DFT results

| Crystal | System | Theory | Bader charge on O in the ground state [e] | Bader charge on O in the core-hole state, including the charge of the hole [e] |
|---|---|---|---|---|
| bare, unpassivated ($\bar{1}$11) surface of the monoclinic polymorph of HfO$_2$ | surface O atom (bonded to 3 Hf, and to Zr of the adsorbate; 0.4 Å below the adsorbate-free surface's top heavy atom) beside intact adsorbed Zr(NMe2)4, surface coverage 0.76 nm⁻² | r2SCAN on r2SCAN+rVV10 geometries | -1.38 | -0.84 |